At the LAK with a full core hole on r2SCAN geometries level, an O atom (neighbours Ga at 1.89 Å (which has 4 O), Ga at 1.96 Å (4 O), Ga at 1.98 Å (4 O), Zn at 2.19 Å (4 O); 3.83 Å from the defect) at an O vacancy (charge +2; the missing O was bonded to 3 Ga; nearest metals Ga at 2.4 Å, Ga at 2.8 Å, Ga at 2.9 Å, Ga at 3.2 Å and Ga at 3.3 Å) in In-Ga-Zn oxide (amorphous, 1:4:1 metal atomic ratio) (remark: such values missed their lab check; a learned potential made the glass; includes a lasting rearrangement of the glass) shows a shift of the onset of the O K-edge absorption (relative to the same atom without the defect) of 0.13 eV and a shift of the centroid of the O K-edge absorption (relative to the same atom without the defect) of -0.26 eV.

At the RPBE//rev-vdW-DF2 level, SiClI₂* dissociation into SiI₂* and Cl* on the Si-terminated C49-TiSi₂(021) surface (a < c < b) (remark: the surface itself rearranges; an adsorbate has partly split) shows an activation barrier from the adsorbed reactant of 0.62 eV.

At the r2SCAN+rVV10 level, initially bare bixbyite Y2O3(111), after adsorbing 6.2 HBr per nm² (1.94 nm² cell) (remark: a rebuilt layer, which a real surface needn't reach) shows a mean Bader charge before the modification (lifted surface O bonded to 2 H of the added atoms) of -1.48 e and a mean Bader charge after the modification (lifted surface O bonded to 2 H of the added atoms) of -1.22 e.

According to rev-vdW-DF2, the band of the O-H stretch of weakly hydrogen-bonded OH bonded to Si (the higher in wavenumber of 2 such; one mode per cell) at the reacting site before the step Mg-O-H* + Hf(NMe2)4 → Mg-O-Hf(NMe2)3* + HNMe2 (earlier: MgCp2 binds at O-H and loses Cp as CpH, then H2O replaces the grafted group's Cp with OH, releasing CpH) on SiO₂(101) (α-cristobalite, 4.9 single silanols/nm²) (cell area 1.6 nm²) (remark: such values missed their lab check in r2SCAN+rVV10; other bonds also changed, which the equation doesn't show) has a harmonic wavenumber of 3533 cm-1.

According to LAK on r2SCAN geometries, an O atom (bonded to 1 Ga and 2 Zn; 2.95 Å from the defect) at an O vacancy (charge +2; the missing O was bonded to 1 Ga and 3 Zn; nearest metals Ga at 1.8 Å, Zn at 2.2 Å, Zn at 2.3 Å, Zn at 2.3 Å and Zn at 3.1 Å) in amorphous GaZnO_x (Ga/Zn = 1/2) (remark: such values missed their lab check; a learned potential made the glass) has a quadrupole coupling C_Q of ¹⁷O of 5.54 MHz.

At the rev-vdW-DF2 level, an adlayer of OH on Ir(100) (1.19 nm² cell) shows a mean formation energy per adsorbate (0.8 per nm², against H2O(g) and H2(g)) of -0.36 eV, a mean formation energy per adsorbate (5.0 per nm², against H2O(g) and H2(g)) of -0.52 eV, a mean formation energy per adsorbate (6.7 per nm², against H2O(g) and H2(g)) of -0.54 eV, a mean formation energy per adsorbate (11.8 per nm², against H2O(g) and H2(g)) of -0.26 eV, a mean formation energy per adsorbate (13.4 per nm², against H2O(g) and H2(g)) of -0.18 eV and a mean formation energy per adsorbate (14.3 per nm², against H2O(g) and H2(g)) of -0.06 eV.

At the r2SCAN+rVV10//rev-vdW-DF2 level, the reaction SiH2I2* → SiH2I* + I* on Ni-terminated δ-Ni2Si(100) (axes b < a < c) precovered with 2.9 PF3 per nm² (1.05 nm² cell) (remark: not checked against measurements; the layer rearranges into a higher form than its reference, and a lower one may exist; a pose with a barely broken bond is lower; an adsorbate has partly split; an adsorbed state may be short-lived; it may split as it lands) shows a reaction energy (each species adsorbed separately) of -0.85 eV.

According to LDA, perovskite SrZrO₃ with 2 K for Sr and 1 O vacancy per 8 formula units (most stable configuration found, stress-free, Pm symmetry, pseudocubic setting (a ≤ b ≤ c)) (remark: the same calculation in r2SCAN+rVV10 missed its lab check; the cell is polar, so this may be a frozen ferroelectric's response) has a soft-mode frequency along a of 64 cm-1, a soft-mode frequency along b of 80 cm-1, a soft-mode frequency along c of 220 cm-1, a soft-mode share of the ionic permittivity along a of 0.10, a soft-mode share of the ionic permittivity along b of 0.11 and a soft-mode share of the ionic permittivity along c of 0.29.

According to r2SCAN ΔSCF on HSE06 geometries, an O atom (bonded to 2 Zr at 2.08 to 2.41 Å and 2 Hf at 2.16 to 2.30 Å; 2.3 Å from the defect's centre; 5.2 Å into the orthorhombic Hf0.5Zr0.5O2 from the interface) at an O vacancy (charge +2; 4.5 Å into the orthorhombic Hf0.5Zr0.5O2 from the interface) in a stack of o-Hf₀.₅Zr₀.₅O₂(100) on a-SiO₂ (remark: atoms' shifts narrowly missed their lab check; one small model of the interface; the alloy is an ordered stand-in; includes a wider rearrangement of the stack) has a core-level O 1s binding-energy shift (relative to the same atom without the defect) of 0.45 eV.

According to TASK, interstitial O near the SiO₂/Si₀.₇₅Ge₀.₂₅(001) interface, with the Si₀.₇₅Ge₀.₂₅ strained to Si (2.4 Å from interface 1 in a-SiO₂, bonded to 2 Si for q = 0 and to 2 Si for q = -2) (remark: one site in one model; the defect moves or rebonds away from this site; its depth differs with its charge; the same calculation in HSE06 missed its lab check) has a transition level above valence band of Si0.75Ge0.25 (-1/-2) of 0.22 eV.

According to RPBE//rev-vdW-DF2, the decomposition CH₂CH* → CH₂* + CH* on CuAl(001) in its η2 phase (Al/Cu-terminated, axes b < c < a) has an activation barrier from the adsorbed reactant of 1.78 eV.

According to r2SCAN, an O atom (bonded to 1 In, 2 Ga and 1 Zn; 2.55 Å from the defect) at an O vacancy (charge 0; the missing O was bonded to 1 In and 2 Ga; nearest metals Ga at 1.5 Å, In at 1.9 Å, Ga at 2.4 Å, Ga at 3.3 Å and Ga at 3.7 Å) in amorphous In-Ga-Zn oxide (In:Ga:Zn = 2:3:1) (remark: such values missed their lab check; a learned potential made the glass) has a quadrupole coupling C_Q of ¹⁷O of -2.04 MHz and a field-gradient asymmetry η of 0.51.

At the HSE06 on r2SCAN+rVV10 geometries level, polar orthorhombic (Pca21) HfO2 (clamped to the polar phase's (101) plane at +3% biaxial strain, in its own lowest orientation) (remark: not checked against measurements) shows an energy relative to the polar Pca21 film of 0.0 meV per formula unit.

According to r2SCAN on HSE06 geometries, Be on B's site next to Mg on B's site in BN in F-43m (charge -1, spin 1/2, about Cs symmetry, nucleus: B with 4 N at 1.53 to 1.57 Å, 2.75 Å from the atom with the most spin, mean of 2 alike) has a quadrupole coupling eQVzz/h of ¹¹B of -0.40 MHz and a net spin on the atom (in its Voronoi cell) of -0.005 electrons.

At the harmonic transition-state theory on RPBE//rev-vdW-DF2 level, SiH₃N(CH₃)₂* → N(CH₃)₂* + SiH₃* on tetragonal MoSi₂(112) (Si-terminated) with 19.4 Mo/nm² preadsorbed (surface cell area 1.24 nm²) (remark: the barrier may be too high, as the path starts above the reactants' lowest state; the surface itself rearranges; the layer rearranges into a higher form than its reference, and a lower one may exist; may be too fast, as any rise to the separated fragments isn't counted) shows a log10 of the reaction probability per collision from the gas (300 °C) of 0.0.

According to r2SCAN ΔSCF, an O atom (neighbours In at 2.21 Å (which has 5 O), In at 2.29 Å (5 O), In at 2.31 Å (5 O), In at 2.39 Å (5 O); 1.84 Å from the defect) at an O vacancy (charge +2; the missing O was bonded to 4 In and 1 Zn; nearest metals In at 2.3 Å, In at 2.3 Å, Zn at 2.4 Å, In at 2.4 Å and In at 2.5 Å) in amorphous InZnO_x (In/Zn = 2/1) (remark: not checked against measurements; a learned potential made the glass; without the cell's charged background, about 0.2 eV higher per unit of positive charge) has a core-level O 1s binding-energy shift (relative to its element's mean in the defect-free film) of 0.47 eV.

According to r2SCAN with half a core hole, an O atom (neighbours Ga at 1.88 Å (which has 4 O), Ga at 1.98 Å (4 O), Zn at 2.00 Å (4 O)) in amorphous GaZnO_x (Ga/Zn = 5/1) (defect-free, melt-quenched sample 8, broadened by 1 eV, energy scale aligned to the experimental peak of ZnO) (remark: such values missed their lab check; a learned potential made the glass) has an onset of the O K-edge absorption (where the cross-section reaches 0.25 Mb) of 532.43 eV, a centroid of the O K-edge absorption (over 528 to 548 eV) of 538.93 eV, a peak energy of the O K-edge absorption (1st of 3 peaks) of 534.9 eV, a peak energy of the O K-edge absorption (2nd of 3 peaks) of 538.7 eV and a peak energy of the O K-edge absorption (3rd of 3 peaks) of 543.5 eV.

At the r2SCAN+rVV10 level, bare Au(111) following oxygen adsorption, 13.7 × 10¹⁴ cm⁻² O added (0.87 nm² surface cell) (remark: a rebuilt layer, which a real surface needn't reach) shows a mean Bader charge (added O bonded to 3 Au) of -0.78 e and a mean O-Au bond length (added O bonded to 3 Au) of 2.075 Å.

At the binary-encounter-Bethe (BEB) theory on Hartree-Fock orbitals with an ωB97M-V threshold level, gaseous Sn(OH)(iPr-amd) (name: (N,N'-diisopropylacetamidinato)(hydroxo)tin) (remark: not checked against measurements) shows an electron-impact ionization rate coefficient (Maxwellian electrons, kT = 2 eV) of 1e-15 m³/s, an electron-impact ionization rate coefficient (Maxwellian electrons, kT = 3 eV) of 6.6e-15 m³/s, an electron-impact ionization rate coefficient (Maxwellian electrons, kT = 5 eV) of 3.9e-14 m³/s and an electron-impact ionization rate coefficient (Maxwellian electrons, kT = 10 eV) of 2e-13 m³/s.

According to detailed balance with unit sticking on RPBE//rev-vdW-DF2, PF₃ adsorbate on NiAl(100), Al-terminated (remark: the same calculation in rev-vdW-DF2 missed its lab check on binding energies) has a log10 of the desorption rate constant in s⁻¹ (200 °C) of -0.4, a log10 of the desorption rate constant in s⁻¹ (300 °C) of 2.4 and a log10 of the desorption rate constant in s⁻¹ (400 °C) of 4.4.

At the RPBE//r2SCAN+rVV10 level, the ligand transfer F* + B(NMe2)3 → NMe2* + BF(NMe2)2, which hands NMe2 to a top Ga atom (originally bonded to 3 F and 2 O) on fluorinated β-Ga₂O₃(010), θ(F) = 11.6 nm⁻² (1.37 nm² surface cell) (remark: not checked against measurements; the surface is metastable, as it has a lower form) shows an energy of the most strongly bound state found (relative to the separated reactants) of -0.41 eV and a reaction energy (from the most strongly bound state found to the separated products) of -0.40 eV.

According to PBEsol + harmonic transition-state theory on rescaled r2SCAN geometries and vibrations, a single C atom inserted into amorphous W₆₄B₂₀N₁₆ (averaged over structural models, excluding tunneling) (remark: not checked against measurements; a cell of the glass isn't fully settled; the settled glass's own saddles weren't calculated, which makes the barrier unsure; an unconverged hop may be higher; a site's energy may be too low, if the glass itself settled; a most stable site has a host atom moved to another place, and a lower one may have been missed; for H in metallic glasses such barriers are mostly above the measured ones; a learned potential made the glass; may be off by several orders of magnitude) has a log10 of the diffusivity in m²/s (25 °C) of -53.9, a log10 of the diffusivity in m²/s (100 °C) of -44.4 and a log10 of the diffusivity in m²/s (400 °C) of -27.5.

At the LDA level, w-AlN with 25% of the cation sites occupied by Mg and 25% by Zr (dopants in every other c-plane only) (stress-free Al₂₄Mg₁₂Zr₁₂N₄₈ supercell, coherent polarization reversal via the layered hexagonal structure) (remark: the same calculation in r2SCAN+rVV10 missed its lab check; real films switch at far lower fields) shows an intrinsic coercive field from the path's steepest slope (forward) of 7.4 MV/cm and an intrinsic coercive field from the path's steepest slope (backward) of 7.4 MV/cm.

At the r2SCAN molecular dynamics level, the recoil ejection of CuN from the surface of (111)-oriented copper with 6.1 × 10¹⁴ nitrogen atoms/cm² added to its bare surface (kick along the outward normal to the group CuN as a whole with ligands that it shared with its neighbours, which has 5 Cu-Cu, 1 Cu-N and 3 N-Cu bonds to the surface and whose Cu is outermost, 0.66 nm² cell at 0 K, one trajectory after a recoil of 8.445 eV) shows a gain in potential energy (at 12.96 fs) of 1.21 eV, a gain in potential energy (at 25.81 fs) of 2.89 eV, a gain in potential energy (at 40.36 fs) of 4.04 eV, a gain in potential energy (at 65.44 fs) of 5.33 eV, a gain in potential energy (at 96.31 fs) of 6.57 eV and a gain in potential energy (at 135.61 fs) of 6.15 eV.

According to RPBE ΔSCF on r2SCAN+rVV10 geometries, a C atom (bonded to O and 2 C, and to Ru of the surface; C-O 1.30 Å, C-C 1.46 to 1.49 Å, C-surface Ru 2.48 Å) of intact adsorbed Ru(acac)3 on bare Ru(0001) (coverage 0.63 per nm²) (remark: its lab check passed, but had no case like this; partly dissociated, with a bond stretched by over 18%) has a core-level C 1s binding energy (from the Fermi level, calibrated to one measured line) of 285.90 eV.

At the LAK on r2SCAN geometries level, an O atom (bonded to 2 In and 1 Zn at 1.86 to 2.10 Å) in In-Ga-Zn oxide (amorphous, 1:1:4 metal atomic ratio) (quenched structure 6, no defects) (remark: such values missed their lab check; a learned potential made the glass) shows a quadrupole coupling C_Q of ¹⁷O of 4.81 MHz.

At the LC-ωPBE-D3(BJ)/SMD//B3LYP-D4 level, the oxidation of the Si–Si bond in the silicon cluster model SiH₂F-SiH₃ by ClO⁻ in aqueous solution (1 M etchant, 3 extra explicit solvent waters, competing path to the lowest found, oxidation in multiple steps) (remark: this method missed its lab check; only the oxidant's O transfer was searched, and its Cl transfer may be much faster) shows a Gibbs energy barrier at 25 °C (largest rise from the reactants or any minimum reached first) of 73.5 kJ/mol.

At the r2SCAN ΔSCF on r2SCAN+rVV10 geometries level, a C atom (in C4H10Ga; bonded to 3 H and C; one of 2 alike) of the adsorbed product of the step GaEt3 → GaEt2* + Et* on bare TiN (100) substrate (surface coverage 0.86 nm⁻²) (remark: not checked against measurements; the product may have lower forms) shows an initial-state part of the C 1s shift (relative to C bonded to 3 H and C in gaseous GaEt3, after adding the adsorbate-free surface's work function) of -0.49 eV.

According to r2SCAN, a calcium dopant on a gallium site in ordered Ga₀.₂₅Al₀.₇₅P in P4̄3m, no. 215 (ordered alloy) has a unpaired electrons (charge 0) of 1 and a unpaired electrons (charge -1) of 0.0.

At the r2SCAN level, an O atom (neighbours Zn at 2.05 Å (which has 4 O), In at 2.21 Å (5 O), In at 2.22 Å (5 O), In at 2.27 Å (5 O); 1.64 Å from the defect) at an O vacancy (charge +2; the missing O was bonded to 2 In and 1 Zn; nearest metals Zn at 1.9 Å, In at 2.2 Å, In at 2.3 Å, In at 3.2 Å and In at 3.5 Å) in In-Ga-Zn oxide (amorphous, 10:1:1 metal atomic ratio) (remark: not checked against measurements; a learned potential made the glass; without the cell's charged background, about 0.2 eV higher per unit of positive charge; with the core hole its sign may differ) shows an initial-state O 1s binding-energy shift (relative to its element's mean in the defect-free film) of 0.81 eV and an initial-state O 1s binding-energy shift (relative to the same atom without the defect) of 0.78 eV.

At the harmonic transition-state theory on r2SCAN+rVV10//rev-vdW-DF2 level, dissociation of adsorbed Nb(CH₃) into adsorbed Nb and adsorbed CH₃ on Si-terminated NbSi₂(101̄2) precovered with 9.8 Si atoms/nm² (surface cell area 1.53 nm²) (remark: the same calculation in rev-vdW-DF2 missed its lab check on clean surfaces' barriers; the surface itself rearranges) shows a log10 of the forward rate constant in s⁻¹ (200 °C) of 4.8, a log10 of the forward rate constant in s⁻¹ (300 °C) of 5.9, a log10 of the forward rate constant in s⁻¹ (400 °C) of 6.7 and a log10 of the backward rate constant in s⁻¹ (300 °C, per site at unit coverages) of -0.3.

According to HSE06+D3(BJ)//r2SCAN+rVV10, a single Mn adatom on clean Si(100)-p(2×2) with buckled dimers (remark: the same calculation in r2SCAN+rVV10 missed its lab check on metal adatoms; the adatom is metastable, as it's lower once it enters or rearranges the surface; D3's coefficients switch near this geometry; functionals disagree on its spin) has an adsorption energy from the free atom (negative if bound) of -2.295 eV.